First-principles data

Within HISS, Cu2Al2SeS3 (C2) is found to have an electron band mass of 0.32 m₀.